Computed values

gaseous Ta(CH3)Cl2F2
functional: ωB97X-D3(BJ)
dipole moment: 1.57 D